Task: estimate the r2SCAN+rVV10 result for polar orthorhombic (Pca21) HfO2 with Al on 3.12% of the cation sites and H on 1.56% of the anion sites (stress-free, one quasi-random Hf31AlO63H cell, uniform polarization reversal with the polar and spacer layers swapping roles) (remark: not checked against measurements).
Answer: energy of the switched state relative to the initial state, with the dopant sites unchanged 18.9 meV per formula unit and spontaneous polarisation along c, taken as half the switched charge 51.4 μC/cm²

Task: estimate the r²SCAN result for polar orthorhombic (Pca21) Hf0.5Zr0.5O2 with Sc on 6.25% of the cation sites and H on 3.12% of the anion sites (stress-free, one quasi-random Hf15Zr15Sc2O62H2 cell, uniform polarization reversal with the polar and spacer layers swapping roles) (remark: not checked against measurements).
Answer: energy of the switched state relative to the initial state, with the dopant sites unchanged 19.7 meV per formula unit and spontaneous polarisation along c, taken as half the switched charge 50.3 μC/cm²

Task: estimate the PBEsol result for polar orthorhombic (Pca21) HfO2 with Sc on 3.12% of the cation sites and H on 1.56% of the anion sites (stress-free, one quasi-random Hf31ScO63H cell, uniform polarization reversal with the polar and spacer layers swapping roles) (remark: not checked against measurements).
Answer: energy of the switched state relative to the initial state, with the dopant sites unchanged 8.7 meV per formula unit and spontaneous polarisation along c, taken as half the switched charge 53.5 μC/cm²

Task: estimate the r²SCAN result for polar orthorhombic (Pca21) Hf0.5Zr0.5O2 with Er on 6.25% of the cation sites and compensating vacancies on 1.56% of the O sites ((001) film at 0% biaxial strain, one quasi-random Hf15Zr15Er2O63 cell, uniform polarization reversal with the polar and spacer layers swapping roles) (remark: not checked against measurements).
Answer: energy of the switched state relative to the initial state, with the dopant sites unchanged 15.4 meV per formula unit and spontaneous polarisation along c, taken as half the switched charge 46.9 μC/cm²

Task: estimate the LDA result for cerium-doped Hf0.5Zr0.5O2 in the polar Pca2_1 phase, Ce on 6.25% of cation sites ((001) film at +3% biaxial strain, one quasi-random Hf15Zr15Ce2O64 cell, uniform polarization reversal with the polar and spacer layers swapping roles) (remark: not checked against measurements).
Answer: energy of the switched state relative to the initial state, with the dopant sites unchanged -0.1 meV per formula unit and spontaneous polarisation along c, taken as half the switched charge 44.0 μC/cm²

Task: estimate the PBEsol result for polar orthorhombic (Pca21) ZrO2 with Nb on 6.25% of the cation sites and N on 3.12% of the anion sites (stress-free, one quasi-random Zr30Nb2O62N2 cell, uniform polarization reversal with the polar and spacer layers swapping roles) (remark: not checked against measurements).
Answer: energy of the switched state relative to the initial state, with the dopant sites unchanged 5.4 meV per formula unit and spontaneous polarisation along c, taken as half the switched charge 55.3 μC/cm²

Q: What does r²SCAN give for polar orthorhombic (Pca21) Hf0.75Zr0.25O2 with Sr on 3.12% of the cation sites and compensating vacancies on 1.56% of the O sites (stress-free, one quasi-random Hf23Zr8SrO63 cell, uniform polarization reversal with the polar and spacer layers swapping roles) (remark: not checked against measurements)?
A: The energy of the switched state relative to the initial state, with the dopant sites unchanged is 19.5 meV per formula unit and the spontaneous polarisation along c, taken as half the switched charge is 47.1 μC/cm².